First-principles data

compound & symmetry & theory & remark & result \\
\hline
V4Ta2C3P3 & C2/c & DFT-r2SCAN & - & V/N 12 A^3/atom \\
Pt2La3Ge3 & Cmcm & DFT-r2SCAN & - & per-atom electron population of the occupied Ge(4s) states 1.4; normalized first moment of the occupied Ge 4s projected density of states about EF -8.48 eV; per-atom electron population of the occupied Ge(4p) states 2.9; normalized first moment of the occupied Ge 4p projected density of states about EF -2.44 eV \\
Zn6Cu6Y & Immm & DFT-r2SCAN & - & volume-normalized absorption cross section of a small nanosphere in water (400–700 nm) 23 μm²/μm³; volume-normalized absorption cross section of a small nanosphere in water (700–1350 nm) 2.4 μm²/μm³ \\
AuRh2Sr6 & P-31m & DFT-r2SCAN & metallic, and in good metals electrons carry most of the heat & bulk-to-shear modulus ratio 2.46; longitudinal acoustic velocity 2.95 km s⁻¹; transverse acoustic velocity 1.52 km s⁻¹; average sound speed v_avg 1.70 km s⁻¹; Debye temperature (ΘD) 151 K; minimum lattice contribution to the thermal conductivity 0.30 W/(m·K) \\